Calculated properties

We ran r2SCAN+D4 on Si3F10 (space group Cm) and found that its volume is 14.8 Å³ per atom.

We ran r2SCAN+U on Ba3Fe2TeO9 (space group P-3m1) and found that its formation energy is -2.33 eV per atom.

When SnO2 (P42/mnm) is measured, the cohesive energy is 1381.1 kJ/mol, or 4.7714 eV per atom (enthalpy of atomisation at 298.15 K). When SnO2 (tetragonal, P42/mnm) is measured, the density is 6.9 g/cm³. When α-PbO2-type SnO2 (space group Pbcn) is calculated with r2SCAN, the density is 7.03 g/cm³, the energy above competing phases is 17 meV/atom and the cohesive energy is 4.83 eV/atom.

We ran r2SCAN on GdNiSb (space group No. 216) and found that its magnetic moment is 0.00 μB per atom.

We ran r2SCAN on NaB2CO5 (space group No. 1) and found that its density is 1.77 g/cm³, its energy above competing phases is 51 meV/atom and its cohesive energy is 6.05 eV/atom.

When K2CaVCl6 (space group P21/c) is calculated with PBE, the largest atomic moment is 2.44 μB, the magnetisation is 0.00 T and the lead of parallel spins over the best other order is -1 meV per magnetic atom.

When CsCoBr3 (space group No. 194) is calculated with r2SCAN+rVV10 (remark: the magnetic order is undecided), the largest atomic moment is 2.57 μB.

We ran r2SCAN on MnAlC2 (space group No. 194) and found that its magnetic moment is 0.00 μB per atom.